Calculated properties

## monoclinic hafnium dioxide (P2₁/c), pair made of a substitutional yttrium impurity at the hafnium site and a substitutional carbon impurity at the oxygen site, charge +3, on the O site with 3 Hf at 2.04 to 2.14 Å, atom: C with 2 O at 1.29 to 1.30 Å, 1 Hf at 2.27 Å and 1 Y at 2.70 Å, part of the defect
HSE06 ΔSCF on r2SCAN geometries results
remark: such values missed their lab check
ΔEB(C 1s) relative to C_i (q = +4): -3.05 eV

## hydroxylated α-Al2O3(0001), with 15.3 bridging OH per nm², C atom (in CH3Ga; bonded to 3 H and Ga) of the adsorbed product of the step O-H* + O-GaMe2* → (O)2GaMe* + CH4 (earlier: GaMe3 binds at O-H and loses Me as CH4), coverage 0.73 per nm²
PBEsol ΔSCF on r2SCAN+rVV10 geometries results
remark: not checked against measurements; the product may have lower forms
ΔEB(C 1s) relative to gas-phase TMGa (C bound to 3 H and Ga): -1.12 eV